Computed values

| formula | system | theory | remark | result |
|---|---|---|---|---|
| m-hafnium oxide | Ca(Hf)–F(O), charge 0, spin 1/2, on the O site with 3 Hf at a mean 2.08 Å, about C1 symmetry, nucleus: Ca with 1 F at 2.23 Å and 6 O at 2.25 to 2.38 Å, part of the defect, 2.35 Å from the atom with the most spin | HSE06 | this charge is never the stable one; the isotropic part lacks core polarization | ⁴³Ca principal hyperfine constant A_1 (smallest in magnitude) -8.08 MHz; ⁴³Ca principal hyperfine constant A_2 (middle in magnitude) -8.10 MHz; largest principal ⁴³Ca hyperfine interaction constant by absolute value -15.8 MHz |
| bare α-quartz SiO2(0001), closed by siloxane bridges | one impact of a neutral 25 eV Ar atom, incident along the normal, aimed at a point 0.1 Å from the highest Si atom, on a line that passes 1.57 Å from O at the top and 1.51 Å from O 0.1 Å below the top, slab at 0 K, at the moment of the greatest force on the projectile | r²SCAN molecular dynamics | one trajectory, not a mean | net force on the projectile 43.8 eV/Å; r_NN(projectile–Si) 1.55 Å; projectile depth below the topmost host atom (negative if above) -0.83 Å; projectile's kinetic energy 5.15 eV |